Simulation summary

W (Im-3m), Mo randomly substituted for W, defect-to-lattice-site ratio 12.0:100, frozen ions, orientationally averaged by r2SCAN + Kubo-Greenwood on PBEsol geometries (remark: the extrapolation to zero broadening is over 20% unsure; spin-orbit coupling, which is left out, would probably raise it) => residual resistivity ρ0 0.81 uOhm cm, residual electrical resistivity normalized by defect concentration 0.068 μΩ cm per % of sites
Al (Fm-3m), W randomly substituted for Al, defect-to-lattice-site ratio 12.0:100, frozen ions, orientationally averaged by LDA + Kubo-Greenwood on PBEsol geometries => residual resistivity ρ0 86.8 uOhm cm, residual electrical resistivity normalized by defect concentration 7.2 μΩ cm per % of sites
Rh (Fm-3m), randomly placed Ag atoms on Rh sites, 12.0 per 100 lattice sites, atoms at rest, averaged over directions by r2SCAN + Kubo-Greenwood on PBEsol geometries => residual resistivity ρ0 26.0 uOhm cm, residual electrical resistivity normalized by defect concentration 2.2 μΩ cm per % of sites
Al3Sc (Pm-3m), W randomly substituted for Al, Al-site fraction 8%, overall site fraction 5.8/100, no phonons, direction-averaged by LDA + Kubo-Greenwood on PBEsol geometries => residual resistivity ρ0 125 uOhm cm, residual electrical resistivity normalized by defect concentration 22 μΩ cm per % of sites
TiSi2 (Fddd), Ag randomly substituted for Ti, Ti-site fraction 19%, overall site fraction 6.2/100, no phonons, direction-averaged by LDA + Kubo-Greenwood on PBEsol geometries => residual resistivity ρ0 180 uOhm cm, residual electrical resistivity normalized by defect concentration 29 μΩ cm per % of sites
Ru (P63/mmc), Ar randomly substituted for Ru, defect-to-lattice-site ratio 3.1:100, frozen ions, orientationally averaged by PBEsol + Kubo-Greenwood => residual resistivity ρ0 32.7 uOhm cm, residual electrical resistivity normalized by defect concentration 10 μΩ cm per % of sites
CuAl2 (I4/mcm), Rh randomly substituted for Cu, Cu-site fraction 9%, overall site fraction 2.9/100, no phonons, direction-averaged by LDA + Kubo-Greenwood on PBEsol geometries => residual resistivity ρ0 8.3 uOhm cm, residual electrical resistivity normalized by defect concentration 2.9 μΩ cm per % of sites
NiSi (Pnma), Mg randomly substituted for Si, Si-site fraction 24%, overall site fraction 12.0/100, no phonons, direction-averaged by PBEsol + Kubo-Greenwood (remark: a cell changed shape, which a film might not allow) => residual resistivity ρ0 103 uOhm cm, residual electrical resistivity normalized by defect concentration 8.6 μΩ cm per % of sites